First-principles data

Calculations on CFeY2 [Immm, no. 71] (ferromagnetic (001) planes stacked antiferromagnetically) with DFT (r2SCAN) yield an atomic volume of 20.8 Å^3/atom.
With MACE-MPA-0+D3(BJ) (machine-learned potential), we obtain for As2TeO6 [Cmce] an atomic volume of 14.2 Å^3/atom.